DFT results

[ωB97X-D3(BJ)] reactant complex of the gas-phase oxidative addition RhCp(CO) + SiH2Cl2 → Rh(SiH2Cl)CpCl(CO), singlet state: entropy change from the isolated reactants at 298 K and 1 bar = -170.8 J/(mol K), q_Hirshfeld (first reactant fragment) = -0.10 e
[ωB97X-D3(BJ)] intermediate in the gas-phase ligand-exchange reaction AlF₃ + BH₃ → AlHF₂ + BH₂F, S = 0, new bonds formed and old bonds not yet broken: entropy change from the isolated reactants at 298 K and 1 bar = -135.4 J/(mol K), internuclear distance R(Al–B) of the additional bond between the two reactant fragments = 2.29 Å, Al-B MBO (additional reactant–reactant bond) = 0.21, q_Hirshfeld (first reactant fragment) = 0.05 e